Computed values

Formula & Symmetry & System & Theory & Result \\
\hline
HfO2: monoclinic HfO2 with 1 Ag, 1 C, 1 O and 1 H added, in charge state +2, structure 027841 & - & - & our DFT code (PBEsol) & energy relative to the starting structure -4.69 eV \\
defect chalcopyrite cadmium gallium sulfide & I$\bar{4}$ & $\mathrm{H_{i}}$ & r²SCAN, against HSE06's band edges & donor level of interstitial hydrogen below the conduction-band minimum 0.64 eV; acceptor energy level E$_{A}$ measured from the top of the valence band 2.66 eV; distance of the deepest charge transition level from the closer band edge 0.64 eV \\
CaRu2Be3 & P6/mmm & (10-10) surface, another cut & r²SCAN & surface formation energy 1.74 J m⁻² \\
H$_{3}$CO–Si–Si(CH$_{2}$)–CH$_{3}$ dimer structure (applied strain: +1%) & - & - & Quantum ESPRESSO (PBE, equivalent core) & left-atom Si 2p core level shift 0.86 eV; shift in 2p binding energy of the Si atom on the right 0.17 eV \\
orthorhombic CeIr$_{2}$B$_{2}$ & Fddd & - & r²SCAN & volumetric mass density 12.05 g/cc; energy relative to the most stable decomposition products -35 meV/atom; atomization energy per atom 6.95 eV atom⁻¹; density of states at the Fermi level 0.53 per eV per atom \\
BaNiSi3O9 & P-6c2 & - & r²SCAN & E$_{form}$ -2.60 eV atom⁻¹ \\
tetragonal LaYNi$_{4}$ & P4/nmm & - & r²SCAN & net magnetic moment μ 0.00 μ_B/atom \\
cubic BaPtP & P2$_{1}$3 & (100)-oriented surface & r²SCAN+rVV10 & work function φ 3.08 eV \\